Calculations on the manganese–indium neutral-atom pair in isolation (lowest state found, head-on (180° c.m. scattering), c.m. energies) with scalar-relativistic r²SCAN (remark: not checked against measurements) yield an internuclear separation at closest approach for E = 1000 eV of 0.609 Å and an internuclear separation at closest approach for E = 3000 eV of 0.4318 Å.

With scalar-relativistic ωB97M-V, we obtain for the lithium–lutetium neutral-atom pair in isolation (lowest state found, head-on (180° c.m. scattering), c.m. energies) (remark: not checked against measurements) an internuclear separation at closest approach for E = 1000 eV of 0.3438 Å and an internuclear separation at closest approach for E = 3000 eV of 0.2168 Å.

With scalar-relativistic r²SCAN, we obtain for the chlorine–niobium neutral-atom pair in isolation (lowest state found, head-on (180° c.m. scattering), c.m. energies) (remark: not checked against measurements) an internuclear separation at closest approach for E = 1 eV of 1.721 Å, an internuclear separation at closest approach for E = 3 eV of 1.660 Å, an internuclear separation at closest approach for E = 10 eV of 1.514 Å, an internuclear separation at closest approach for E = 30 eV of 1.307 Å, an internuclear separation at closest approach for E = 100 eV of 1.038 Å and an internuclear separation at closest approach for E = 300 eV of 0.795 Å.

With scalar-relativistic r²SCAN, we obtain for an isolated pair of neutral He and Ge atoms (lowest electronic state found, head-on collision, by centre-of-mass energy) (remark: not checked against measurements) an internuclear separation at closest approach for E = 1000 eV of 0.2293 Å and an internuclear separation at closest approach for E = 3000 eV of 0.1299 Å.

Calculations on the antimony–thallium neutral-atom pair in isolation (lowest state found, head-on (180° c.m. scattering), c.m. energies) with scalar-relativistic MP2 (remark: not checked against measurements; lacks spin-orbit coupling, which matters here) yield an internuclear separation at closest approach for E = 1 eV of 2.157 Å, an internuclear separation at closest approach for E = 3 eV of 2.015 Å, an internuclear separation at closest approach for E = 10 eV of 1.797 Å, an internuclear separation at closest approach for E = 30 eV of 1.559 Å and an internuclear separation at closest approach for E = 100 eV of 1.284 Å.

Calculations on the gallium–iodine neutral-atom pair in isolation (lowest state found, head-on (180° c.m. scattering), c.m. energies) with scalar-relativistic LDA (remark: not checked against measurements) yield an internuclear separation at closest approach for E = 1000 eV of 0.651 Å and an internuclear separation at closest approach for E = 3000 eV of 0.4634 Å.

Calculations on the hafnium–rhenium neutral-atom pair in isolation (lowest state found, head-on (180° c.m. scattering), c.m. energies) with scalar-relativistic r²SCAN (remark: not checked against measurements; lacks spin-orbit coupling, which matters here) yield an internuclear separation at closest approach for E = 1 eV of 1.743 Å, an internuclear separation at closest approach for E = 3 eV of 1.685 Å, an internuclear separation at closest approach for E = 10 eV of 1.561 Å, an internuclear separation at closest approach for E = 30 eV of 1.399 Å and an internuclear separation at closest approach for E = 100 eV of 1.182 Å.

Calculations on the carbon–silver neutral-atom pair in isolation (lowest state found, head-on (180° c.m. scattering), c.m. energies) with scalar-relativistic ωB97M-V (remark: not checked against measurements) yield an internuclear separation at closest approach for E = 1 eV of 1.538 Å, an internuclear separation at closest approach for E = 3 eV of 1.437 Å, an internuclear separation at closest approach for E = 10 eV of 1.255 Å, an internuclear separation at closest approach for E = 30 eV of 1.045 Å, an internuclear separation at closest approach for E = 100 eV of 0.813 Å and an internuclear separation at closest approach for E = 300 eV of 0.620 Å.

With scalar-relativistic CCSD(T), we obtain for an isolated pair of neutral Be and Ir atoms (lowest electronic state found, head-on collision, by centre-of-mass energy) (remark: not checked against measurements) an internuclear separation at closest approach for E = 300 eV of 0.583 Å, an internuclear separation at closest approach for E = 1000 eV of 0.3911 Å and an internuclear separation at closest approach for E = 3000 eV of 0.2505 Å.

Calculations on the fluorine–barium neutral-atom pair in isolation (lowest state found, head-on (180° c.m. scattering), c.m. energies) with scalar-relativistic r²SCAN (remark: not checked against measurements) yield an internuclear separation at closest approach for E = 1000 eV of 0.4927 Å and an internuclear separation at closest approach for E = 3000 eV of 0.3263 Å.

With scalar-relativistic Hartree-Fock, we obtain for the lithium–xenon neutral-atom pair in isolation (lowest state found, head-on (180° c.m. scattering), c.m. energies) (remark: not checked against measurements) an internuclear separation at closest approach for E = 1 eV of 2.229 Å, an internuclear separation at closest approach for E = 3 eV of 1.865 Å, an internuclear separation at closest approach for E = 10 eV of 1.496 Å, an internuclear separation at closest approach for E = 30 eV of 1.148 Å, an internuclear separation at closest approach for E = 100 eV of 0.800 Å and an internuclear separation at closest approach for E = 300 eV of 0.558 Å.

With scalar-relativistic CCSD(T), we obtain for an isolated pair of neutral Br atoms (lowest electronic state found, head-on collision, by centre-of-mass energy) (remark: not checked against measurements) an internuclear separation at closest approach for E = 1000 eV of 0.615 Å.

Calculations on the calcium–molybdenum neutral-atom pair in isolation (lowest state found, head-on (180° c.m. scattering), c.m. energies) with scalar-relativistic PBE0 (remark: not checked against measurements) yield an internuclear separation at closest approach for E = 1 eV of 2.194 Å, an internuclear separation at closest approach for E = 3 eV of 1.854 Å, an internuclear separation at closest approach for E = 10 eV of 1.560 Å, an internuclear separation at closest approach for E = 30 eV of 1.320 Å, an internuclear separation at closest approach for E = 100 eV of 1.041 Å and an internuclear separation at closest approach for E = 300 eV of 0.807 Å.

With scalar-relativistic LDA, we obtain for the cobalt–lanthanum neutral-atom pair in isolation (lowest state found, head-on (180° c.m. scattering), c.m. energies) (remark: not checked against measurements) an internuclear separation at closest approach for E = 1000 eV of 0.627 Å and an internuclear separation at closest approach for E = 3000 eV of 0.4512 Å.

With scalar-relativistic r²SCAN, we obtain for the iron–rhodium neutral-atom pair in isolation (lowest state found, head-on (180° c.m. scattering), c.m. energies) (remark: not checked against measurements) an internuclear separation at closest approach for E = 1 eV of 1.640 Å, an internuclear separation at closest approach for E = 3 eV of 1.571 Å, an internuclear separation at closest approach for E = 10 eV of 1.427 Å, an internuclear separation at closest approach for E = 30 eV of 1.238 Å, an internuclear separation at closest approach for E = 100 eV of 1.012 Å and an internuclear separation at closest approach for E = 300 eV of 0.804 Å.

With scalar-relativistic r²SCAN, we obtain for the aluminum–tungsten neutral-atom pair in isolation (lowest state found, head-on (180° c.m. scattering), c.m. energies) (remark: not checked against measurements; lacks spin-orbit coupling, which matters here) an internuclear separation at closest approach for E = 1 eV of 1.916 Å, an internuclear separation at closest approach for E = 3 eV of 1.794 Å, an internuclear separation at closest approach for E = 10 eV of 1.564 Å, an internuclear separation at closest approach for E = 30 eV of 1.306 Å and an internuclear separation at closest approach for E = 100 eV of 1.031 Å.

With scalar-relativistic MP2, we obtain for the lithium–copper neutral-atom pair in isolation (lowest state found, head-on (180° c.m. scattering), c.m. energies) (remark: not checked against measurements) an internuclear separation at closest approach for E = 1 eV of 1.459 Å, an internuclear separation at closest approach for E = 3 eV of 1.312 Å, an internuclear separation at closest approach for E = 10 eV of 1.070 Å, an internuclear separation at closest approach for E = 30 eV of 0.845 Å, an internuclear separation at closest approach for E = 100 eV of 0.619 Å and an internuclear separation at closest approach for E = 300 eV of 0.4239 Å.

With scalar-relativistic MP2, we obtain for the oxygen–arsenic neutral-atom pair in isolation (lowest state found, head-on (180° c.m. scattering), c.m. energies) (remark: not checked against measurements) an internuclear separation at closest approach for E = 1 eV of 1.272 Å, an internuclear separation at closest approach for E = 3 eV of 1.236 Å, an internuclear separation at closest approach for E = 10 eV of 1.148 Å, an internuclear separation at closest approach for E = 30 eV of 1.014 Å, an internuclear separation at closest approach for E = 100 eV of 0.817 Å and an internuclear separation at closest approach for E = 300 eV of 0.603 Å.

With scalar-relativistic MP2, we obtain for the arsenic–indium neutral-atom pair in isolation (lowest state found, head-on (180° c.m. scattering), c.m. energies) (remark: not checked against measurements) an internuclear separation at closest approach for E = 1 eV of 1.935 Å, an internuclear separation at closest approach for E = 3 eV of 1.818 Å, an internuclear separation at closest approach for E = 10 eV of 1.617 Å, an internuclear separation at closest approach for E = 30 eV of 1.385 Å, an internuclear separation at closest approach for E = 100 eV of 1.121 Å and an internuclear separation at closest approach for E = 300 eV of 0.895 Å.

With scalar-relativistic ωB97M-V, we obtain for an isolated pair of neutral Xe and Cs atoms (lowest electronic state found, head-on collision, by centre-of-mass energy) (remark: not checked against measurements) an internuclear separation at closest approach for E = 1 eV of 2.958 Å, an internuclear separation at closest approach for E = 3 eV of 2.601 Å, an internuclear separation at closest approach for E = 10 eV of 2.190 Å, an internuclear separation at closest approach for E = 30 eV of 1.808 Å, an internuclear separation at closest approach for E = 100 eV of 1.387 Å and an internuclear separation at closest approach for E = 300 eV of 1.050 Å.

With scalar-relativistic r²SCAN, we obtain for the yttrium–mercury neutral-atom pair in isolation (lowest state found, head-on (180° c.m. scattering), c.m. energies) (remark: not checked against measurements) an internuclear separation at closest approach for E = 1 eV of 2.373 Å, an internuclear separation at closest approach for E = 3 eV of 2.137 Å, an internuclear separation at closest approach for E = 10 eV of 1.831 Å, an internuclear separation at closest approach for E = 30 eV of 1.535 Å, an internuclear separation at closest approach for E = 100 eV of 1.227 Å and an internuclear separation at closest approach for E = 300 eV of 0.974 Å.

Calculations on the sulfur–argon neutral-atom pair in isolation (lowest state found, head-on (180° c.m. scattering), c.m. energies) with scalar-relativistic CCSD(T) (remark: not checked against measurements; less sure, as one determinant describes the pair poorly) yield an internuclear separation at closest approach for E = 3000 eV of 0.2779 Å.

Calculations on the titanium–rhenium neutral-atom pair in isolation (lowest state found, head-on (180° c.m. scattering), c.m. energies) with scalar-relativistic LDA (remark: not checked against measurements; lacks spin-orbit coupling, which matters here) yield an internuclear separation at closest approach for E = 1 eV of 1.486 Å, an internuclear separation at closest approach for E = 3 eV of 1.452 Å, an internuclear separation at closest approach for E = 10 eV of 1.367 Å, an internuclear separation at closest approach for E = 30 eV of 1.234 Å and an internuclear separation at closest approach for E = 100 eV of 1.035 Å.

With scalar-relativistic Hartree-Fock, we obtain for the niobium–osmium neutral-atom pair in isolation (lowest state found, head-on (180° c.m. scattering), c.m. energies) (remark: not checked against measurements) an internuclear separation at closest approach for E = 300 eV of 0.946 Å, an internuclear separation at closest approach for E = 1000 eV of 0.715 Å and an internuclear separation at closest approach for E = 3000 eV of 0.525 Å.

Calculations on the carbon–strontium neutral-atom pair in isolation (lowest state found, head-on (180° c.m. scattering), c.m. energies) with scalar-relativistic PBE0 (remark: not checked against measurements) yield an internuclear separation at closest approach for E = 1000 eV of 0.3929 Å and an internuclear separation at closest approach for E = 3000 eV of 0.2453 Å.

Calculations on an isolated pair of neutral Ba and Tl atoms (lowest electronic state found, head-on collision, by centre-of-mass energy) with scalar-relativistic MP2 (remark: not checked against measurements) yield an internuclear separation at closest approach for E = 300 eV of 1.055 Å, an internuclear separation at closest approach for E = 1000 eV of 0.791 Å and an internuclear separation at closest approach for E = 3000 eV of 0.580 Å.

Calculations on the potassium–iridium neutral-atom pair in isolation (lowest state found, head-on (180° c.m. scattering), c.m. energies) with scalar-relativistic MP2 (remark: not checked against measurements; lacks spin-orbit coupling, which matters here) yield an internuclear separation at closest approach for E = 1 eV of 1.819 Å, an internuclear separation at closest approach for E = 30 eV of 1.318 Å and an internuclear separation at closest approach for E = 100 eV of 1.066 Å.

Calculations on the iridium–bismuth neutral-atom pair in isolation (lowest state found, head-on (180° c.m. scattering), c.m. energies) with scalar-relativistic Hartree-Fock (remark: not checked against measurements) yield an internuclear separation at closest approach for E = 300 eV of 1.062 Å, an internuclear separation at closest approach for E = 1000 eV of 0.803 Å and an internuclear separation at closest approach for E = 3000 eV of 0.602 Å.

With scalar-relativistic LDA, we obtain for an isolated pair of neutral B and Cu atoms (lowest electronic state found, head-on collision, by centre-of-mass energy) (remark: not checked against measurements) an internuclear separation at closest approach for E = 1000 eV of 0.3215 Å and an internuclear separation at closest approach for E = 3000 eV of 0.1981 Å.

Calculations on an isolated pair of neutral Se and Pt atoms (lowest electronic state found, head-on collision, by centre-of-mass energy) with scalar-relativistic Hartree-Fock (remark: not checked against measurements; lacks spin-orbit coupling, which matters here) yield an internuclear separation at closest approach for E = 1 eV of 1.866 Å, an internuclear separation at closest approach for E = 3 eV of 1.778 Å, an internuclear separation at closest approach for E = 10 eV of 1.611 Å, an internuclear separation at closest approach for E = 30 eV of 1.410 Å and an internuclear separation at closest approach for E = 100 eV of 1.162 Å.

With scalar-relativistic MP2, we obtain for the nitrogen–ruthenium neutral-atom pair in isolation (lowest state found, head-on (180° c.m. scattering), c.m. energies) (remark: not checked against measurements) an internuclear separation at closest approach for E = 1000 eV of 0.4236 Å and an internuclear separation at closest approach for E = 3000 eV of 0.2755 Å.

Calculations on the scandium–molybdenum neutral-atom pair in isolation (lowest state found, head-on (180° c.m. scattering), c.m. energies) with scalar-relativistic CCSD(T) (remark: not checked against measurements; less sure, as one determinant describes the pair poorly) yield an internuclear separation at closest approach for E = 1 eV of 1.726 Å and an internuclear separation at closest approach for E = 3 eV of 1.630 Å.